Computed values

Task: estimate the PBE+D3(BJ) result for Cl substituting for S (next to 3 Zr) in ZrMoS4 (space group P-6m2) (under -1.6% of biaxial strain in the (0001) plane, 1 in 16).
Answer: D(E) averaged from about 0.4 eV below to about 0.4 eV above EF 0.266 states/eV per atom

Q: What does GFN1-xTB (tight binding) give for NbWSSe3 (space group P3m1) (remark: doubtful: it relaxed to a cell whose proportions differ from the given one's by over 8%)?
A: The D(E) averaged from about 0.4 eV below to about 0.4 eV above EF is 0.557 states/eV per atom.

Task: estimate the LDA result for molybdenum phosphide (space group P3m1).
Answer: D(E) averaged from about 0.4 eV below to about 0.4 eV above EF 0.400 states/eV per atom

Q: What does r2SCAN give for an In atom occupying a Pt lattice site (In_Pt) in TaPtSe4 (space group P-3m1) (site fraction 1/4)?
A: The D(E) averaged from about 0.4 eV below to about 0.4 eV above EF is 0.448 states/eV per atom.